First-principles data

SrCuP (101̄3) (space group P6₃/mmc)
functional: r²SCAN
surface energy: 1.0 J/m²

Ge₅Te₆ (0001) (space group R3̄m)
functional: r²SCAN
surface energy: 0.1 J/m²

ZnSiAsP (012) (space group I2₁2₁2₁)
functional: r²SCAN
surface energy: 0.9 J/m²

Fe7Ga (space group I4/mmm), (114) surface
functional: r²SCAN
surface energy: 2.3 J/m²

Zn12TiGe5O24 (space group P1), (2-10) surface
functional: r²SCAN
surface energy: 1.2 J/m²

LiSr₄B₃N₆ (110) (space group Im3̄m)
functional: r²SCAN
remark: may be polar
surface energy: 1.3 J/m²

LaPtSi₂ (131) (space group Cmcm)
functional: r²SCAN
surface energy: 1.3 J/m²

K₂MgTe₂ (010) (space group Ibam)
functional: r2SCAN+rVV10
surface energy: 0.2 J/m²

YNiP (0001) (space group P6₃/mmc), non-spin-polarized
functional: r²SCAN
surface energy: 1.9 J/m²

yttrium tritelluride (010) (space group Cmcm)
functional: r2SCAN+rVV10
surface energy: 0.2 J/m²

Ag₂HgGeTe₄ (101) (space group I4̄)
functional: r2SCAN+rVV10
surface energy: 0.3 J/m²

B2 LuAu (111)
functional: r²SCAN
surface energy: 1.3 J/m²

Fe₁₂Rh (415̄0) (space group R3̄)
functional: r²SCAN
surface energy: 2.5 J/m²

Be₁₅InSn₁₆P₃₂ (100) (space group P4̄)
functional: r²SCAN
surface energy: 1.0 J/m²

P₄Se₄ (100) (space group P2₁/c)
functional: r2SCAN+rVV10
surface energy: 0.2 J/m²

Sc₆FeTe₂ (101̄0) (space group P6̄2m)
functional: r²SCAN
surface energy: 0.8 J/m²